DFT results

r²SCAN+rVV10 gives an isolated W adatom on Al(111) with 25% Ag in the top layer (remark: not checked against measurements; a lower site may have been missed; the adatom is metastable, as it's lower once it enters or rearranges the surface; functionals disagree on its spin; the added element's arrangement is assumed) an adatom migration barrier for hopping in the most favourable direction of 0.413 eV and an energy barrier for the exchange mechanism with a surface atom of 0.429 eV.
LC-ωPBE gives Si dangling bond back-bonded to two N and one O near the Si2N2O/Si(001) interface (3.4 Å into the amorphous Si2N2O from interface 2, total charge 0, reaction: Si• + HF → Si-F + H) (remark: one path at one site in one model; the released atom ends up bonded, not free; an end point may not be fully relaxed; the path dips below its start; the reactants have a lower arrangement; not checked against measurements) an EFS − EIS of -1.10 eV.